HSE gives the Cd-Ge pair (Cd(Ga)–Ge(Ga)) in GaN (lowest-energy configuration for each charge state) (remark: not checked against measurements) a relaxation volume (charge +1, Fermi level at the valence band top) of 7.6 Å³, a relaxation volume (charge +1, Fermi level at the conduction band bottom) of 13.7 Å³, a slope of the formation energy with tensile biaxial strain in the (001) plane (charge +1, Fermi level at the valence band top) of -152 meV/%, a slope of the formation energy with tensile strain under uniaxial stress along [100] (charge +1, Fermi level at the valence band top, minimum over orientations) of -86 meV/% and a slope of the formation energy with tensile strain under uniaxial stress along [100] (charge +1, Fermi level at the valence band top, maximum over orientations) of -26 meV/%.
r²SCAN gives Hf in an interstitial position (Hf(i)) in wurtzite BeO in P63mc, no. 186 (minimum-energy geometry along the jump path) (remark: a rival form or path lies close; not checked against measurements) a relaxation volume (charge +4, Fermi level at the valence band top) of 26.9 Å³ and a relaxation volume (charge +4, Fermi level at the conduction band bottom) of 58.5 Å³.
HSE gives the Nb-H pair (Nb(Hf)–H(i)) in monoclinic HfO2 (lowest-energy configuration for each charge state) (remark: not checked against measurements) a relaxation volume (charge -1, Fermi level at the valence band top) of 0.9 Å³ and a relaxation volume (charge -1, Fermi level at the conduction band bottom) of 0.9 Å³.
r²SCAN gives Au on Si's site next to Sb on Si's site in diamond cubic Si in Fd-3m (in its lowest form at each charge) a relaxation volume (charge -1, Fermi level at the valence band top) of 15.1 Å³, a relaxation volume (charge -1, Fermi level at the conduction band bottom) of 17.9 Å³, a slope of the formation energy with tensile biaxial strain in the (001) plane (charge -1, Fermi level at the valence band top, minimum over orientations) of -158 meV/%, a slope of the formation energy with tensile biaxial strain in the (001) plane (charge -1, Fermi level at the valence band top, maximum over orientations) of -94 meV/%, a slope of the formation energy with tensile strain under uniaxial stress along [110] (charge -1, Fermi level at the valence band top, minimum over orientations) of -96 meV/% and a slope of the formation energy with tensile strain under uniaxial stress along [110] (charge -1, Fermi level at the valence band top, maximum over orientations) of -19 meV/%.
r²SCAN predicts that H in an interstitial position (H(i)) in Nb4N3 in I4/mmm, no. 139 (energetically preferred site, H with 6 neighboring Nb) (remark: rough, from a coarse k-mesh) has a relaxation volume of 0.8 Å³.
r²SCAN predicts that Fe on Si's site in β-Si3N4 in P63/m (in its lowest form at each charge) (remark: not checked against measurements) has a relaxation volume (charge -1, Fermi level at the valence band top) of 7.7 Å³ and a relaxation volume (charge -1, Fermi level at the conduction band bottom) of 5.4 Å³.
HSE predicts that interstitial In in zinc-blende InP in F-43m (in its lowest form at each charge) has a relaxation volume (charge +2, Fermi level at the valence band top) of 31.8 Å³, a relaxation volume (charge +2, Fermi level at the conduction band bottom) of 60.2 Å³, a slope of the formation energy with tensile biaxial strain in the (001) plane (charge +2, Fermi level at the valence band top) of -128 meV/% and a slope of the formation energy with tensile strain under uniaxial stress along [110] (charge +2, Fermi level at the valence band top) of -63 meV/%.
r²SCAN gives the Ge-Mg pair (Ge(Al)–Mg(Al)) in AlN (lowest-energy configuration for each charge state) (remark: the pair may not be bound; not checked against measurements) a relaxation volume (charge -2, Fermi level at the valence band top) of 14.5 Å³, a relaxation volume (charge -2, Fermi level at the conduction band bottom) of 1.0 Å³, a slope of the formation energy with tensile biaxial strain in the (001) plane (charge -2, Fermi level at the valence band top) of -379 meV/%, a slope of the formation energy with tensile strain under uniaxial stress along [100] (charge -2, Fermi level at the valence band top, minimum over orientations) of -142 meV/% and a slope of the formation energy with tensile strain under uniaxial stress along [100] (charge -2, Fermi level at the valence band top, maximum over orientations) of -131 meV/%.
r²SCAN predicts that F(i) diffusion in Hf in P63/mmc, no. 194 (highest saddle point along the three-dimensional migration path, F with 3 Hf in its first coordination shell) (remark: rough, from a coarse k-mesh) has a relaxation volume of 12.1 Å³.
r²SCAN predicts that the Hf-vacancy pair (Hf(Al)–v(Al)) in θ-Al2O3 in C2/m, no. 12 (lowest-energy configuration for each charge state) (remark: the spin is unsure; not checked against measurements) has a relaxation volume (charge 0) of 6.3 Å³.
HSE predicts that the N-N pair (N(O)–N(O)) in ordered Hf0.5Zr0.5O2 in Pc, no. 7 (chemically ordered alloy, most stable configuration at every charge state) (remark: the spin is unsure; not checked against measurements) has a relaxation volume (charge +2, Fermi level at the valence band top) of 8.0 Å³, a relaxation volume (charge +2, Fermi level at the conduction band bottom) of 11.5 Å³, a slope of the formation energy with tensile biaxial strain in the (001) plane (charge +2, Fermi level at the valence band top) of -111 meV/% and a slope of the formation energy with tensile strain under uniaxial stress along [100] (charge +2, Fermi level at the valence band top) of -35 meV/%.
HSE gives the C-Mg pair (C(O)–Mg(Zr)) in baddeleyite (ZrO2) (lowest-energy configuration for each charge state) (remark: not checked against measurements) a relaxation volume (charge 0) of 0.6 Å³.
HSE gives the B-Ga pair (B(Si)–Ga(Si)) in 4H-SiC in P63mc, no. 186 (lowest-energy configuration for each charge state) (remark: not checked against measurements) a relaxation volume (charge -1, Fermi level at the valence band top) of -1.9 Å³, a relaxation volume (charge -1, Fermi level at the conduction band bottom) of -2.3 Å³, a slope of the formation energy with tensile biaxial strain in the (001) plane (charge -1, Fermi level at the valence band top) of 106 meV/%, a slope of the formation energy with tensile strain under uniaxial stress along [100] (charge -1, Fermi level at the valence band top, minimum over orientations) of 17 meV/% and a slope of the formation energy with tensile strain under uniaxial stress along [100] (charge -1, Fermi level at the valence band top, maximum over orientations) of 59 meV/%.
r²SCAN gives the F-vacancy pair (F(O)–v(O)) in rhombohedral LaAlO3 in R-3c, no. 167 (minimum-energy geometry along the jump path) (remark: rough, as the host's stress is far from linear; a rival form or path lies close; the pair may not be bound; not checked against measurements) a relaxation volume (charge +1, Fermi level at the valence band top) of -0.3 Å³ and a relaxation volume (charge +1, Fermi level at the conduction band bottom) of -1.3 Å³.
DD-r2SCAN gives B on Si's site next to a vacancy of N in Si2N2O in Cmc21 (in its lowest form at each charge) (remark: the pair may not be bound; not checked against measurements) a relaxation volume (charge -2, Fermi level at the valence band top) of 3.9 Å³, a relaxation volume (charge -2, Fermi level at the conduction band bottom) of -16.3 Å³, a slope of the formation energy with tensile biaxial strain in the (001) plane (charge -2, Fermi level at the valence band top) of -19 meV/% and a slope of the formation energy with tensile strain under uniaxial stress along [100] (charge -2, Fermi level at the valence band top) of -64 meV/%.
DD-r2SCAN gives the Al-N pair (Al(Sc)–N(O)) in cubic Sc2O3 in Ia-3, no. 206 (lowest-energy configuration for each charge state) (remark: not checked against measurements) a relaxation volume (charge +2, Fermi level at the valence band top) of -0.8 Å³ and a relaxation volume (charge +2, Fermi level at the conduction band bottom) of 1.8 Å³.
r²SCAN gives Ar at a vacancy trap on the Ta sublattice of TaC in Fm-3m, no. 225 (Ar with 6 C and 12 Ta neighbors) (remark: rough, from a coarse k-mesh) a relaxation volume of 8.8 Å³.
r²SCAN predicts that B migration by the interstitial mechanism in PtAl2 in Fm-3m (at rest B takes a site of Pt and pushes that atom out, at the highest saddle for diffusion in three dimensions, B next to 2 Al and 2 Pt) (remark: rough, from a coarse k-mesh) has a relaxation volume of 13.3 Å³.
HSE predicts that the Y-O pair (Y(La)–O(i)) in A-La2O3 (lowest-energy configuration for each charge state) (remark: not checked against measurements) has a relaxation volume (charge +2, Fermi level at the valence band top) of 16.1 Å³, a relaxation volume (charge +2, Fermi level at the conduction band bottom) of 17.8 Å³, a slope of the formation energy with tensile biaxial strain in the (001) plane (charge +2, Fermi level at the valence band top) of -125 meV/%, a slope of the formation energy with tensile strain under uniaxial stress along [100] (charge +2, Fermi level at the valence band top, minimum over orientations) of -38 meV/% and a slope of the formation energy with tensile strain under uniaxial stress along [100] (charge +2, Fermi level at the valence band top, maximum over orientations) of -13 meV/%.
r²SCAN predicts that vanadium in an interstitial position in Ge (lowest-energy configuration for each charge state) has a relaxation volume (charge +1, Fermi level at the valence band top) of 12.4 Å³, a relaxation volume (charge +1, Fermi level at the conduction band bottom) of 19.9 Å³, a slope of the formation energy with tensile biaxial strain in the (001) plane (charge +1, Fermi level at the valence band top, minimum over orientations) of -87 meV/%, a slope of the formation energy with tensile biaxial strain in the (001) plane (charge +1, Fermi level at the valence band top, maximum over orientations) of -66 meV/%, a slope of the formation energy with tensile strain under uniaxial stress along [110] (charge +1, Fermi level at the valence band top, minimum over orientations) of -42 meV/% and a slope of the formation energy with tensile strain under uniaxial stress along [110] (charge +1, Fermi level at the valence band top, maximum over orientations) of -32 meV/%.
DD-r2SCAN predicts that the Si-H pair (Si(As)–H(i)) in cubic BAs in F-43m, no. 216 (lowest-energy configuration for each charge state) (remark: not checked against measurements) has a relaxation volume (charge 0) of 4.6 Å³, a slope of the formation energy with tensile biaxial strain in the (001) plane (charge 0, minimum over orientations) of -68 meV/%, a slope of the formation energy with tensile biaxial strain in the (001) plane (charge 0, maximum over orientations) of -55 meV/%, a slope of the formation energy with tensile strain under uniaxial stress along [110] (charge 0, minimum over orientations) of -60 meV/% and a slope of the formation energy with tensile strain under uniaxial stress along [110] (charge 0, maximum over orientations) of -7 meV/%.
HSE predicts that a substitutional In impurity at the Cd site (In(Cd)) in CdTe (lowest-energy configuration for each charge state) (remark: not checked against measurements) has a relaxation volume (charge +1, Fermi level at the valence band top) of 6.5 Å³, a relaxation volume (charge +1, Fermi level at the conduction band bottom) of 20.3 Å³, a slope of the formation energy with tensile biaxial strain in the (001) plane (charge +1, Fermi level at the valence band top) of -11 meV/% and a slope of the formation energy with tensile strain under uniaxial stress along [110] (charge +1, Fermi level at the valence band top) of -6 meV/%.
HSE predicts that the Te-Zn pair (Te(As)–Zn(Ga)) in GaAs (lowest-energy configuration for each charge state) has a relaxation volume (charge 0) of 11.4 Å³, a slope of the formation energy with tensile biaxial strain in the (001) plane (charge 0) of -59 meV/%, a slope of the formation energy with tensile strain under uniaxial stress along [110] (charge 0, minimum over orientations) of -32 meV/% and a slope of the formation energy with tensile strain under uniaxial stress along [110] (charge 0, maximum over orientations) of -26 meV/%.
HSE gives the Li-vacancy pair (Li(Ca)–v(Ca)) in CaF2 in Fm-3m, no. 225 (minimum-energy geometry along the jump path) (remark: the pair may not be bound; not checked against measurements) a relaxation volume (charge -3, Fermi level at the valence band top) of 26.0 Å³ and a relaxation volume (charge -3, Fermi level at the conduction band bottom) of -10.5 Å³.
r²SCAN gives Cl at a vacancy trap on the Ti sublattice of TiAl in P4/mmm, no. 123 (4 Ti and 4 Al around Cl, with one Al hop giving V_Al + Al_Ti) (remark: run without spin, though r2SCAN would give the crystal moments; rough, from a coarse k-mesh) a relaxation volume of 5.2 Å³.
r²SCAN predicts that S(i) diffusion in TaN in P-6m2, no. 187 (equilibrium site S in place of an ejected N, saddle of highest energy on the (001) in-plane path, S with 3 nearest N and 3 nearest Ta) (remark: rough, from a coarse k-mesh) has a relaxation volume of 19.9 Å³.
r²SCAN predicts that Be on C's site next to Ge on C's site in C in Fd-3m (in its lowest form at each charge) has a relaxation volume (charge 0) of 11.3 Å³, a slope of the formation energy with tensile biaxial strain in the (001) plane (charge 0) of -567 meV/%, a slope of the formation energy with tensile strain under uniaxial stress along [110] (charge 0, minimum over orientations) of -400 meV/% and a slope of the formation energy with tensile strain under uniaxial stress along [110] (charge 0, maximum over orientations) of -160 meV/%.
r²SCAN gives the Al-H pair (Al(Zn)–H(i)) in zincblende ZnS (lowest-energy configuration for each charge state) (remark: not checked against measurements) a relaxation volume (charge 0) of 1.8 Å³, a slope of the formation energy with tensile biaxial strain in the (001) plane (charge 0) of -7 meV/%, a slope of the formation energy with tensile strain under uniaxial stress along [110] (charge 0, minimum over orientations) of -15 meV/% and a slope of the formation energy with tensile strain under uniaxial stress along [110] (charge 0, maximum over orientations) of 8 meV/%.
HSE predicts that a substitutional Pt impurity at the Ga site (Pt(Ga)) in CuAu-I ordered In0.5Ga0.5As in P-4m2, no. 115 (chemically ordered alloy, most stable configuration at every charge state) (remark: the spin is unsure; not checked against measurements) has a relaxation volume (charge +1, Fermi level at the valence band top) of -2.1 Å³, a relaxation volume (charge +1, Fermi level at the conduction band bottom) of 14.5 Å³, a slope of the formation energy with tensile biaxial strain in the (001) plane (charge +1, Fermi level at the valence band top) of -89 meV/%, a slope of the formation energy with tensile strain under uniaxial stress along [100] of the tetragonal cell (charge +1, Fermi level at the valence band top, minimum over orientations) of -106 meV/% and a slope of the formation energy with tensile strain under uniaxial stress along [100] of the tetragonal cell (charge +1, Fermi level at the valence band top, maximum over orientations) of 18 meV/%.
r²SCAN gives He(i) diffusion in Pd in Fm-3m, no. 225 (highest saddle point along the three-dimensional migration path, He with 4 Pd in its first coordination shell) (remark: run without spin, though r2SCAN would give the crystal moments; rough, from a coarse k-mesh) a relaxation volume of 10.4 Å³.
DD-r2SCAN predicts that the Hf-N pair (Hf(Si)–N(O)) in quartz (SiO2) in P3221, no. 154 (lowest-energy configuration for each charge state) (remark: depends on the cell's size; not checked against measurements) has a relaxation volume (charge +2, Fermi level at the valence band top) of -2.0 Å³ and a relaxation volume (charge +2, Fermi level at the conduction band bottom) of 39.3 Å³.